Simulation summary

| Crystal | Space group | Case | Theory | Calculated Eg [eV] | lab value |
|---|---|---|---|---|---|
| TiVSi4 | Amm2 | - | LAK | 0.0 | - |
| MnO | R-3m | - | GGA-PBEsol | 0.9 | MnO (Fm-3m): band gap = 3.7 eV |
| WCdBa2O6 | Fm-3m | with the lattice vectors of Ba2CoWO6 | LAK | 3.3 | - |
| AlNbTiC | P-3m1 | +1.2% strain applied along the [1-100] axis | LDA | 0.0 | - |
| ordered InSe0.5S0.5 | P3m1 | P3m1 ordered phase, 33% dissimilar pairs | HSE06@PBE | 1.1 | - |
| SnPbTe2 | P4/mmm | +1.5% strain along [100], no Poisson relaxation | revPBE | 0.0 | - |
| SnGe3Si2N8 | Pm | +2% biaxial strain in the (001) plane | HSE06@PBE | 3.4 | - |
| SrLa2P2Cl2 | Cc | - | GGA-PBE | 1.1 | - |